In1 Nb6 Sn1 (Pm$\bar{3}$), Sb replacing Sn (Sb$_{Sn}$), site fraction 1/4 by PBE -> lattice parameter along the a axis 5.316 Å, avg. dopant–NN distance (12 neighbors) 2.955 Å, volumetric strain based on volume per atom -0.114 %
Al2 As6 Ga5 P1 (Cm), Sb replacing As (Sb$_{As}$) (site 5 of 6), site fraction 1/18 by PBEsol -> lattice parameter along the a axis 6.928 Å, b-axis lattice constant 3.999 Å, lattice constant c 22.97 Å, avg. dopant–NN distance (4 neighbors) 2.584 Å, volumetric strain based on volume per atom 1.144 %
CaF2-type CoSi$_2$, Sn replacing Si (Sn$_{Si}$), site fraction 1/16 by LDA -> lattice parameter along the a axis 5.331 Å, avg. dopant–NN distance (4 neighbors) 2.402 Å, volumetric strain based on volume per atom 3.275 %
K1 O3 Sb1 (R$\bar{3}$), Ge replacing Sb (Ge$_{Sb}$), site fraction 1/8 by PBE -> lattice parameter along the a axis 5.462 Å, lattice constant c 18.50 Å, avg. dopant–NN distance (6 neighbors) 1.945 Å, volumetric strain based on volume per atom -1.137 %
Sn5SiGe6 (P31m), P substituting for Ge (site 1 of 3), 1 in 18 by r2SCAN -> lattice parameter along the a axis 7.382 Å, lattice constant c 6.964 Å, avg. dopant–NN distance (4 neighbors) 2.584 Å, volumetric strain based on volume per atom 0.053 %
Ca4Hf3ZrS12 (Pm) by PBEsol -> lattice parameter along the a axis 8.207 Å, b-axis lattice constant 3.679 Å, lattice constant c 13.78 Å
Sb6 Se1 Te8 (Cm) by r2SCAN+D3(BJ) -> lattice parameter along the a axis 7.365 Å, b-axis lattice constant 12.76 Å, lattice constant c 10.55 Å
C1 Mo1 (P6$_3$/mmc) by PBE -> lattice parameter along the a axis 2.911 Å, lattice constant c 5.707 Å, theoretical density 8.559 g cm⁻³, average nearest-neighbor distance 2.205 Å, smallest interatomic separation 2.205 Å; vs experiment: C1 Mo1 (hexagonal): density = 9150 kg/m³, or 9.15 g/cm³
C1 N2 Ta6 (P$\bar{3}$1m), S replacing N (S$_{N}$), site fraction 1/6 by PBE -> lattice parameter along the a axis 5.409 Å, lattice constant c 4.983 Å, avg. dopant–NN distance (6 neighbors) 2.333 Å, volumetric strain based on volume per atom 3.117 %
NbP (I41md), Se substituting for P, under -2% of biaxial strain in the (001) plane, 1 in 18 by PBE -> lattice parameter along the a axis 3.276 Å, lattice constant c 11.71 Å, avg. dopant–NN distance (6 neighbors) 2.571 Å, volumetric strain based on volume per atom 0.215 %
reidite (ZrSiO$_4$) (I4$_1$/a), Ta replacing Zr (Ta$_{Zr}$), site fraction 1/4 by PBE -> lattice parameter along the a axis 4.772 Å, lattice constant c 10.48 Å, avg. dopant–NN distance (8 neighbors) 2.191 Å, volumetric strain based on volume per atom -1.276 %
Ge1 O4 Sn1 (Cmmm), Cl replacing O (Cl$_{O}$) (next to 2 Ge and 1 Sn), site fraction 1/16 by PBEsol -> lattice parameter along the a axis 6.456 Å, b-axis lattice constant 6.858 Å, lattice constant c 3.139 Å, avg. dopant–NN distance (3 neighbors) 2.420 Å, volumetric strain based on volume per atom 7.280 %
Mo1 S4 Ta1 (Pmmn), Se replacing S (Se$_{S}$) (next to 1 Mo and 2 Ta), site fraction 1/16 by r2SCAN+D3(BJ) -> lattice parameter along the a axis 3.264 Å, b-axis lattice constant 12.24 Å, lattice constant c 5.658 Å, avg. dopant–NN distance (3 neighbors) 2.565 Å, volumetric strain based on volume per atom 1.001 %
Hf3 O8 Zr1 (Amm2), vanadium replacing Hf (site 2 of 2), site fraction 1/6 by PBEsol -> lattice parameter along the a axis 3.556 Å, b-axis lattice constant 7.133 Å, lattice constant c 10.11 Å, avg. dopant–NN distance (4 neighbors) 1.852 Å, volumetric strain based on volume per atom -1.639 %
TaNbCoAl (F-43m), W substituting for Nb, 1 in 8 by PBEsol -> lattice parameter along the a axis 6.202 Å, avg. dopant–NN distance (8 neighbors) 2.641 Å, volumetric strain based on volume per atom -0.347 %
chalcopyrite AgGaSe2 (I-42d), Ge substituting for Ga, 1 in 8 by PBEsol -> lattice parameter along the a axis 5.928 Å, lattice constant c 11.18 Å, avg. dopant–NN distance (4 neighbors) 2.523 Å, volumetric strain based on volume per atom 0.980 %
Ge1 Pt2 Si1 (Pmn2$_1$) by PBEsol -> lattice parameter along the a axis 3.626 Å, b-axis lattice constant 5.699 Å, lattice constant c 5.993 Å, theoretical density 13.16 g cm⁻³, average nearest-neighbor distance 2.455 Å, smallest interatomic separation 2.417 Å
InN (F-43m) by PBE -> lattice parameter along the a axis 5.052 Å, theoretical density 6.637 g cm⁻³, average nearest-neighbor distance 2.187 Å, avg. distance from In to its 4 NNs 2.187 Å; vs experiment: a = 4.98 Å (3C, 298 K), density = 6.97 g/cm³ (cubic, X-ray)
SnGe (P3m1), In substituting for Sn (next to 4 Sn), 1 in 12 by PBEsol -> lattice parameter along the a axis 4.287 Å, lattice constant c 10.74 Å, avg. dopant–NN distance (4 neighbors) 2.745 Å, volumetric strain based on volume per atom -0.674 %
H2 Na1 O2 Rb1 (Pm), F replacing O (F$_{O}$) (5-fold site), with 25% fluorine and +1% equibiaxial strain parallel to (001) in the ordered crystal's frame by PBE -> lattice parameter along the a axis 4.337 Å, b-axis lattice constant 4.171 Å, lattice constant c 6.493 Å, average distance from the dopant site to its nearest neighbor 1.022 Å, volumetric strain based on volume per atom 7.290 %
Hf3 N5 Zr2 (C2/m) by PBE -> lattice parameter along the a axis 10.72 Å, b-axis lattice constant 3.221 Å, lattice constant c 7.895 Å, theoretical density 11.04 g cm⁻³, average nearest-neighbor distance 2.256 Å, conventional unit cell angle β 119.6 degrees
GeSb2STe3, sheet by PBEsol -> lattice parameter along the a axis 4.099 Å, height difference Δz between the highest and lowest atoms 10.43 Å
Mo3 Re1 S5 Se3 (Pm), P replacing Se (P$_{Se}$) (site 2 of 3), site fraction 1/6 by PBE+D3(BJ) -> lattice parameter along the a axis 5.477 Å, b-axis lattice constant 3.167 Å, lattice constant c 12.27 Å, avg. dopant–NN distance (3 neighbors) 2.427 Å, volumetric strain based on volume per atom -1.004 %
S1 Se1 Zn2 (P3m1) by PBE -> lattice parameter along the a axis 3.951 Å, lattice constant c 19.41 Å